Within SevenNet-l3i5 (machine-learned potential), spinel ZnGa2O4 is found to have a compression modulus of 169 GPa. In the lab, it shows a bulk modulus of 233 GPa (spinel).

SrCaTi2O6 [I-42m] (+3% [100]/[001] shear strain) was studied in DFT-PBEsol (remark: doubtful), where its directional harmonic mean hole mass ⟨1/m_h*⟩⁻¹ equals 2.218 m_e.

L10 FeNi (+2% isotropic strain within the (001) plane) was studied in PET-OMat-S (machine-learned potential), where its elastic strain energy equals 5.396 meV atom⁻¹ and its half-trace of the in-plane stress tensor (compression negative) equals 3.705 GPa.

Mg2AsCl [P3m1] was studied in MACE-MPA-0+D3(BJ) (machine-learned potential), where its compression modulus equals 51 GPa.

Ba2ZrNbO6 [P4/mmm] (constrained to the Sr2ZrNbO6 lattice) was studied in DFT-PBE, where its mean nearest-neighbor separation equals 2.215 Å and its average Ba-site bond length (12 nearest neighbors) equals 2.913 Å.

TaCu [R-3m] was studied in PET-OMat-S (machine-learned potential), where its atomic volume equals 15.6 A^3/atom.

Within DFT-r2SCAN, BaNi2Nb2O9 [Cmc21] is found to have a computed gap between occupied and unoccupied bands at the sampled k-points (may overestimate the band gap, reported as 0 below 0.1 eV) of 0.00 eV.

Within PET-OMat-S (machine-learned potential), ScTaPd2Ge2 [R3m] is found to have a heat of formation of -0.55 eV per atom.